* W4GaGeC2 (space group P-6m2): DFT-r2SCAN energy of formation 0.13 eV/atom
* SnO2 (space group Pmn21): RPA@r2SCAN (remark: doubtful: it includes the strain energy of another functional's geometry) energy of formation -1.76 eV/atom; vs measured: SnO2 (rutile, P42/mnm): formation enthalpy -138.8 kcal/mol
* CaGeF6 (space group R-3): DFT-PBEsol energy of formation -3.08 eV/atom
* Nb3Co2In3 (space group P-62m): DFT (LDA) (remark: doubtful) energy of formation -0.09 eV/atom
* In3Ga3N5As (space group P3m1): DFT-r2SCAN energy of formation -0.20 eV/atom
* GaAlPAs (space group R3m): PET-OMAD-S (machine-learned potential) energy of formation -0.41 eV/atom
* TiZr4WN6 (space group P4mm): r2SCAN+D3(BJ)-ATM energy of formation -1.61 eV/atom
* ordered Hf3Mo0.5W0.5Co2 (space group I4/mmm): PET-OMat-S (machine-learned potential) energy of formation -0.25 eV/atom
* AlGa2N2As (space group P3m1): SOGGA energy of formation -0.43 eV/atom
* Sc2ZnGeO6 (space group P-3m1): MACE-MPA-0+D3(BJ) (machine-learned potential) energy of formation -2.43 eV/atom
* Ti3STe5 (space group P3m1): vdW-DF energy of formation -0.86 eV/atom
* BaIn2O4 (space group I41/amd): DFT-PBEsol energy of formation -1.93 eV/atom
* SrRa3Se4 (space group Cmmm): DFT-PBEsol energy of formation -1.93 eV/atom
* VWGe2Si2 (space group P4mm): DFT-HSE06 (remark: doubtful: it includes the strain energy of another functional's geometry) energy of formation -0.22 eV/atom
* GaRbPH (space group P3m1): DFT-r2SCAN energy of formation -0.47 eV/atom
* SnPbNa2Cl6 (space group R3): DFT-HSE06 energy of formation -1.44 eV/atom
* HfMoTi2N4 (space group Pmm2): OFR2 energy of formation -1.57 eV/atom
* PtRhMo (space group I4mm): OFR2 energy of formation -0.27 eV/atom
* OsRbF6 (space group R-3): DFT-HSE06 energy of formation -2.31 eV/atom
* ordered CuAl0.75Ga0.25Ge (space group I4mm): PET-OMat-S (machine-learned potential) energy of formation 0.01 eV/atom
* ordered TlGaS0.5Se1.5 (space group R3m): MACE-MPA-0 (machine-learned potential) (remark: doubtful: it includes the strain energy of another functional's geometry) energy of formation -0.31 eV/atom
* Cu2LiPSe4 (space group I-42m): WC energy of formation -0.35 eV/atom
* CaSrSF2 (space group I4mm), periodic 1/1 multilayer: DFT-r2SCAN energy of formation -3.43 eV/atom
* Rh2NiScB2 (space group Cccm): DFT-r2SCAN energy of formation -0.64 eV/atom
* SnAgBa (space group P-6m2): OFR2 energy of formation -0.52 eV/atom
* δ-Al3Pd2: RPA@r2SCAN energy of formation -0.81 eV/atom
* Al4In2N3As3 (space group P3m1): DFT-PBEsol energy of formation -0.28 eV/atom
* ZrIn2N2 (space group R-3m): r2SCAN+rVV10 (remark: doubtful: it includes the strain energy of another functional's geometry) energy of formation -0.76 eV/atom
* CaPbS2 (space group R-3m): r2SCAN-L energy of formation -1.53 eV/atom
* InHg2AgSe3S (space group Cm): DFT-r2SCAN energy of formation -0.40 eV/atom
* Zr6PdIn (space group Pm-3): DFT-HSE06 energy of formation -0.28 eV/atom
* SnS2 (space group Pbcn): DFT-PBEsol energy of formation -0.28 eV/atom; vs measured: SnS2 (berndtite, P-3m1): formation enthalpy -0.578 eV/atom